Simulation summary

A bromine-for-tellurium substitution (BrTe) (7-fold site) in CuAu₂Te₄ (space group #12) (1 out of 16) was studied in GAM, where its density of states within about 0.4 eV of the Fermi energy equals 0.491 states/eV per atom. The (001) face of MgAu₆Zn₅ (space group #71) (6.6 Å thick film) was studied in HISS, where its theoretical band-gap energy equals 0.00 eV. Within DFT-PBEsol, the (0001) face of Ta (space group #194) (5.0 Å thick film) is found to have a density of states within about 0.2 eV of the Fermi energy of 1.746 states/eV per atom. Within r2SCAN+rVV10, Fe substituting for Bi in Cu2InBi2Se2O4 (space group I4/mmm) (1 in 8) is found to have an energy of substitution of 0.40 eV.